Simulation summary

crystal	case	theory	remark	result
a-InGaZnO$_4$ with OH coverage of 6.9 nm⁻²	C atom (in C6H14O2Ti; bonded to 3 H and C; one of 4 alike) of the adsorbed product of the step O-H* + O-Ti(OiPr)3* → (O)2Ti(OiPr)2* + iPrOH (earlier: Ti(OiPr)4 binds at O-H and loses OiPr as iPrOH), coverage 0.86 per nm²	r²SCAN+rVV10	one small patch, and a learned potential made the glass; the surface is metastable, as it has a lower form; the product may have lower forms	C–H bond length 1.09 Å; carbon–carbon bond length 1.52 Å; z − z(top heavy atom of the adsorbate-free surface) 3.1 Å
uncovered (0001) face of cobalt	C atom (in CH2O; bonded to 2 H and O, and to Co of the surface) of the adsorbed product of the step OMe* → H2C=O* + H* (earlier: OMe is adsorbed alone), coverage 1.19 per nm²	r²SCAN+rVV10	the product may have lower forms	C–H bond length 1.09 Å; C–O bond length 1.36 Å; C(adsorbate)-Co(surface) bond distance 1.98 Å; z − z(top heavy atom of the adsorbate-free surface) 2.1 Å
uncovered (111) face of iridium	C atom (bonded to H and 2 C) of intact adsorbed Ir(acac)3, coverage 0.63 per nm²	r²SCAN+rVV10	-	C–H bond length 1.08 Å; shortest C-C bond distance 1.39 Å; largest bond length d(C–C) 1.40 Å; z − z(top heavy atom of the adsorbate-free surface) 5.9 Å
ZrO$_2$($\bar{1}$11) (monoclinic, hydroxylated, bridging OH at 4.5 nm⁻²)	C atom (bonded to 2 H, C and S) of intact adsorbed HexSH, coverage 0.75 per nm²	r²SCAN+rVV10	at best metastable, as a reacted form is lower	C–H bond length 1.09 Å; carbon–carbon bond length 1.52 Å; C–S bond length 1.83 Å; z − z(top heavy atom of the adsorbate-free surface) 1.9 Å
bare NiSi(010), in the setting Pnma, whose b is the shortest axis	C atom (bonded to H and 2 C, and to Si of the surface) of adsorbed MgCp2 (with a ligand detached from its metal), coverage 0.89 per nm²	r²SCAN+rVV10	the thin slab distorts; the surface is metastable, as it has a lower form; partly dissociated, with a bond stretched by over 18%; at best metastable, as a reacted form is lower	C–H bond length 1.09 Å; shortest C-C bond distance 1.46 Å; largest bond length d(C–C) 1.49 Å; C(adsorbate)-Si(surface) bond distance 2.00 Å; z − z(top heavy atom of the adsorbate-free surface) 2.0 Å
bare In0.5Ga0.5As(110)	C atom (bonded to H and 2 O) of intact adsorbed HCOOH, coverage 0.69 per nm²	r²SCAN+rVV10	the alloy is an ordered stand-in	C–H bond length 1.09 Å; minimum C–O bond length 1.23 Å; longest C–O bond 1.30 Å; z − z(top heavy atom of the adsorbate-free surface) 1.8 Å
Si$_{0.5}$Ge$_{0.5}$(100) with Si–OH and Ge–H on every dimer, alternating sides along the dimer row	C atom (in C2H5; bonded to 3 H and C) of reacted ZnEt2 (split into C2H5Zn (on Ge and O) and C2H5 (on Si)), coverage 0.82 per nm²	r²SCAN+rVV10	one random arrangement of the alloy; other products may be lower	C–H bond length 1.09 Å; carbon–carbon bond length 1.53 Å; z − z(top heavy atom of the adsorbate-free surface) 0.5 Å
OH-terminated bixbyite In$_2$O$_3$(111) with a bridging OH density of 3.4 nm⁻²	C atom (in CHO2; bonded to H and 2 O) of the adsorbed product of the step OH* + HCOOH → O2CH* + H2O, coverage 0.56 per nm²	r²SCAN+rVV10	the product may have lower forms	C–H bond length 1.10 Å; minimum C–O bond length 1.25 Å; longest C–O bond 1.26 Å; z − z(top heavy atom of the adsorbate-free surface) 1.2 Å
hydroxylated wurtzite ZnO(0001), with 5.6 bridging OH per nm²	C atom (in C2H5O; bonded to 2 H, O and C) of the adsorbed product of the step OH* + EtOH → OEt* + H2O, coverage 0.92 per nm²	r²SCAN+rVV10	the slab has an unscreened polarization field; the product may have lower forms	C–H bond length 1.10 Å; C–O bond length 1.40 Å; carbon–carbon bond length 1.52 Å; z − z(top heavy atom of the adsorbate-free surface) 1.4 Å
bare, unpassivated (10$\bar{1}$0) GaN	C atom (bonded to H, N and 2 C; one of 2 alike) of intact adsorbed SiH3(NiPr2), coverage 1.01 per nm²	r²SCAN+rVV10	at best metastable, as a reacted form is lower	C–H bond length 1.09 Å; C–N bond length 1.52 Å; shortest C-C bond distance 1.52 Å; largest bond length d(C–C) 1.53 Å; z − z(top heavy atom of the adsorbate-free surface) 3.0 Å
(101)-oriented α-cristobalite SiO$_2$ with a single-silanol surface concentration of 4.9 × 10¹⁴ cm⁻²	C atom (in C6H16O4V; bonded to H, O and 2 C; one of 2 alike) of the adsorbed product of the step O-VO(OiPr)2* + H2O → O-V(OH)2(OiPr)2* (earlier: VO(OiPr)3 binds at O-H and loses OiPr as iPrOH), coverage 0.61 per nm²	r²SCAN+rVV10	the product may have lower forms	C–H bond length 1.09 Å; C–O bond length 1.45 Å; carbon–carbon bond length 1.51 Å; z − z(top heavy atom of the adsorbate-free surface) 2.3 Å
clean h-La$_2$O$_3$(0001) surface	C atom (bonded to H, N and C; one of 2 alike) of intact adsorbed pyridine, coverage 0.83 per nm²	r²SCAN+rVV10	-	C–H bond length 1.09 Å; C–N bond length 1.34 Å; carbon–carbon bond length 1.39 Å; z − z(top heavy atom of the adsorbate-free surface) 2.2 Å